Simulation summary

A surface Zn atom (bonded to H and 3 O; 0.3 Å above the adsorbate-free surface's top heavy atom) beside reacted GeH4 (split into GeH3 (on O) and H (on Zn)) on ZnO(10-10) (wurtzite, clean surface) (adsorbate coverage of 0.75 per nm²) was studied in r2SCAN+rVV10 (remark: other products may be lower), where its bond length Zn-H equals 1.55 Å, its shortest bond length Zn-O equals 1.99 Å and its longest bond length Zn-O equals 2.20 Å.